Simulation summary

W2MoSiC4 (P3m1)
functional: hybrid DFT (HSE06)
remark: without LO-TO splitting
highest Γ-point phonon frequency: 810 cm^-1

antifluorite dimagnesium silicide, uniaxial strain ε = +2% along [111]
functional: r2SCAN0
computed E_gap: 1.29 eV
experimental value: unstrained Mg2Si (cubic, Fm-3m): band gap 0.77 eV

LuOH (R-3m)
functional: DFT (r2SCAN)
atomic volume: 11.7 A^3/atom

HfNbAl4 (F-43m)
functional: DFT (PBEsol)
isotropically averaged Drude plasma energy: 3.963 eV
product of resistivity and electron mean free path, averaged over directions: 17.09 10⁻¹⁶ Ω m²
Voigt-Reuss-Hill Poisson ratio ν_VRH: 0.211
speed of sound (longitudinal, polycrystalline): 6.399 km/s
S-wave velocity of the polycrystalline material: 3.872 km/s
Debye temperature ΘD from the average sound velocity: 503.1 K

Pt2NiGa (P4/mmm)
functional: DFT (PBEsol)
remark: without LO-TO splitting
highest Γ-point phonon frequency: 234 cm^-1

SrGaSn3 (I4mm)
functional: rVV10
computed E_gap: 0.00 eV

Mn8BC3 (P422)
functional: PET-OMat-S (machine-learned potential)
Debye temperature ΘD from the average sound velocity: 527.2 K

CdHgZn2Se4 (P-42m)
functional: r2SCANh
computed Eg (direct): 1.309 eV

Rb2SrPb2Se4 (C2/m)
functional: TASK
computed E_gap: 2.00 eV

Co3Ge2 (R-3m)
functional: MACE-MPA-0 (machine-learned potential)
lowest zone-center optical phonon frequency (negative if imaginary): 93.70 cm^-1

RbNaLiH3 (Imm2)
functional: DFT (r2SCAN)
maximum phonon frequency at Γ (simulation cell): 1061 cm^-1

scheelite-type BaMoO4 (I41/a), +2.4% uniaxial strain along [100]
functional: hybrid DFT (HSE06)
computed E_gap: 5.55 eV
experimental value: unstrained BaMoO4 (scheelite, I41/a): optical gap 4.5 eV (powder, ball-milled 5 h at 500 rpm, crystallite size 24 nm, UV-Vis absorption)

La2Co4B2SiGe (Amm2)
functional: DFT (r2SCAN)
DOS within ~0.4 eV of EF: 0.537 states/eV per atom
maximum phonon frequency at Γ (simulation cell): 590.1 cm^-1
alloy formation enthalpy from the I4mm parent compounds LaCo2BGe and LaCo2BSi: 1.336 meV atom⁻¹

W2CoRh (Pmm2)
functional: PET-OMat-S (machine-learned potential)
bulk modulus: 267 GPa

PbSbNO2 (Ima2)
functional: MACE-MPA-0+D3(BJ) (machine-learned potential)
remark: without LO-TO splitting
highest Γ-point phonon frequency: 754 cm^-1

Ag2ZnPbS4 (I-4)
functional: HISS
computed Eg (direct): 1.362 eV
harmonic mean of the directional hole effective masses: 0.397 m_e